DFT results

Within DFT-LDA, BaAu2Ge2 (I4/mmm) is found to have a density of states within about 0.2 eV of the Fermi level of 0.364 states/eV per atom.
CuPdHfY (F4̄3m) was studied in optB88-vdW, where its density of states within about 0.2 eV of the Fermi level equals 0.818 states/eV per atom and its mean Fermi velocity equals 3.442 10⁵ m/s.
Within DFT (PBEsol), ZnSrSeO₅ (C2/c) (remark: doubtful) is found to have a static dielectric constant of 18.0.
Within PET-OMAD-S (machine-learned potential), ZrHfO₄ (P2/c) (remark: without LO-TO splitting) is found to have a highest zone-center phonon frequency of 775 cm-1.
CuRu₂Ta (I4̄m2) (in the unit cell of TaRu₂Pt) was studied in r2SCAN+rVV10, where its density of states within about 0.2 eV of the Fermi level equals 0.758 states/eV per atom, its mean Fermi velocity equals 3.197 10⁵ m/s, its spin polarisation near the Fermi level equals 16.43 % and its largest spin moment on one atom equals 0.835 μB.
InPdCu (C2/m) was studied in DFT (PBEsol) (remark: without LO-TO splitting), where its highest zone-center phonon frequency equals 198 cm-1.
Within r2SCAN meta-GGA, RbS3Br (R3m) is found to have a volume of 33.7 Å³/atom.
ZnCd₂CaTe₄ (R3m) was studied in DFT (PBEsol), where its volume equals 34.4 Å³/atom.
SiC₂P₄ (Pn3̄m) was studied in DFT (PBEsol), where its density of states within about 0.4 eV of the Fermi level equals 0.691 states/eV per atom.
TiTaGaAl (Pmmm) was studied in DFT (PBEsol), where its lowest optical phonon at the zone centre (negative if imaginary) equals 151.1 cm⁻¹.
Within r2SCAN+D3(BJ), NaKHOCl (Pm) (remark: doubtful: it includes the strain energy of another functional's geometry) is found to have a formation energy of -1.77 eV/atom.
InZnTi₄O₂ (P6̄m2) ((101̄0) biaxial strain, ε = +2.4%) was studied in DFT (PBEsol), where its lowest optical phonon at the zone centre (negative if imaginary) equals 68.86 cm⁻¹.